Simulation summary

Calculations on C5H5N3O4 (P21/c) with r2SCAN+rVV10 yield an electrons per atom (filled shells, C 2p) of 2.4, a band centre from the valence band top (filled shells, C 2p) of -5.20 eV, an electrons per atom (filled shells, H 1s) of 0.6, a band centre from the valence band top (filled shells, H 1s) of -5.32 eV, an electrons per atom (filled shells, O 2p) of 4.5 and a band centre from the valence band top (filled shells, O 2p) of -2.72 eV.
Calculations on orthorhombic Rh4Ga21 intermetallic (Cmce, no. 64) with DFT (r2SCAN) yield an electrons per atom (filled shells, Rh 4d) of 8.3, a band centre from the Fermi level (filled shells, Rh 4d) of -3.29 eV, an electrons per atom (filled shells, Ga 4s) of 1.1, a band centre from the Fermi level (filled shells, Ga 4s) of -6.36 eV, an electrons per atom (filled shells, Ga 4p) of 1.9 and a band centre from the Fermi level (filled shells, Ga 4p) of -4.13 eV.
Calculations on monoclinic Ba2Ga2Al intermetallic (C2/m, no. 12) with DFT (r2SCAN) yield an electrons per atom (filled shells, Al 3p) of 2.4 and a band centre from the Fermi level (filled shells, Al 3p) of -2.44 eV.
With r2SCAN+rVV10, we obtain for monoclinic C10H10Cl4N4Zn (C2/c, no. 15) an electrons per atom (filled shells, Zn 3d) of 10, a band centre from the valence band top (filled shells, Zn 3d) of -5.05 eV, an electrons per atom (filled shells, C 2p) of 2.7, a band centre from the valence band top (filled shells, C 2p) of -5.02 eV, an electrons per atom (filled shells, N 2p) of 3.9 and a band centre from the valence band top (filled shells, N 2p) of -5.08 eV.
With DFT (r2SCAN), we obtain for triclinic Ta8Nb5 intermetallic (P-1, no. 2) an electrons per atom (filled shells, Ta 5d) of 3.9, a band centre from the Fermi level (filled shells, Ta 5d) of -1.71 eV, an electrons per atom (filled shells, Nb 4d) of 4.4 and a band centre from the Fermi level (filled shells, Nb 4d) of -1.68 eV.
With DFT (r2SCAN), we obtain for PuMnRuSi2 (I-4m2) an electrons per atom (filled shells, Pu 6d) of 2.6, a band centre from the Fermi level (filled shells, Pu 6d) of -3.30 eV, an electrons per atom (filled shells, Pu 5f) of 5.3, a band centre from the Fermi level (filled shells, Pu 5f) of -1.05 eV, an electrons per atom (filled shells, Mn 3d) of 5.6 and a band centre from the Fermi level (filled shells, Mn 3d) of -2.73 eV.
Calculations on orthorhombic ordered Zr1.5Ti0.5Zn (Cmmm, no. 65) with DFT (r2SCAN) yield an electrons per atom (filled shells, Zr 4d) of 3.4, a band centre from the Fermi level (filled shells, Zr 4d) of -1.40 eV, an electrons per atom (filled shells, Ti 3d) of 2.9, a band centre from the Fermi level (filled shells, Ti 3d) of -1.04 eV, an electrons per atom (filled shells, Zn 3d) of 9.9 and a band centre from the Fermi level (filled shells, Zn 3d) of -7.05 eV.
Calculations on Ti2MoRh9 (P4/mmm) with DFT (r2SCAN) yield an electrons per atom (filled shells, Ti 3d) of 2.7, a band centre from the Fermi level (filled shells, Ti 3d) of -2.43 eV, an electrons per atom (filled shells, Mo 4d) of 5.0, a band centre from the Fermi level (filled shells, Mo 4d) of -3.37 eV, an electrons per atom (filled shells, Rh 4d) of 8.2 and a band centre from the Fermi level (filled shells, Rh 4d) of -3.00 eV.